Calculated properties

Within HISS, a (110)-oriented AgTeSe₄ surface (P2/c) (7.9 Å film) is found to have a workfunction of 5.48 eV.

a (101̄0)-oriented Ti₃Cu₄Si₂ surface (P6̄2m) (20.9 Å film) was studied in r²SCAN, where its workfunction equals 3.65 eV.

a (110)-oriented CaAuInGa surface (C2/m) (8.2 Å film) was studied in GGA-PBEsol, where its workfunction equals 3.11 eV.

Within vdW-DF-cx, the (100) surface of ZrTaC2 (P4/nmm) (8.0 Å film) is found to have a workfunction of 3.28 eV.

Within GGA-PBEsol, the (10-11) surface of Pt3Ag2 (R-3m) (7.2 Å film) is found to have a workfunction of 5.18 eV.

a (100)-oriented Sc₂Ti₂Sn₂O surface (I4/mmm) (10.3 Å film) was studied in HSE, where its workfunction equals 3.78 eV.

Within HSEsol, a (101̄0)-oriented Mg₂In₇ surface (P3̄1m) (10.3 Å film) is found to have a workfunction of 3.71 eV.

Within DFT-LDA, a (100)-oriented ScZrBi surface (P4/nmm) (10.6 Å film) is found to have a workfunction of 3.90 eV.

Within SOGGA, a (100)-oriented Ir₂Co surface (C2/m) (14.0 Å film) is found to have a workfunction of 5.15 eV.

The (11-20) surface of Mn3Co3Si2 (R3m) (7.9 Å film) was studied in r²SCAN, where its workfunction equals 4.45 eV.

A sheet of W2O3I4 (C2/m) (1 layer) was studied in GGA-PBEsol, where its workfunction equals 4.49 eV.

Within SG4, a (110)-oriented ZrPtIn surface (F4̄3m) (4.5 Å film) is found to have a workfunction of 4.18 eV.

a (112̄0)-oriented Hf₄AlC₂Se surface (P6̄m2) (5.0 Å film) was studied in r2SCAN+SOC, where its workfunction equals 3.65 eV.

Within r²SCAN, the (100) surface of CaRuCuSi2 (I-4m2) (6.0 Å film) is found to have a workfunction of 3.99 eV.

Within rVV10, a 2D slab of Pt₂Se₃Te (C2/m) (3 layers) is found to have a workfunction of 4.83 eV.

Within HISS, a (111) thin film of Pt (about 9 Å thick, with Ni for the outermost Pt) (remark: doubtful: the cells may be in different spin or electronic states, so their differences needn't come from the stated change) is found to have a workfunction of 4.49 eV.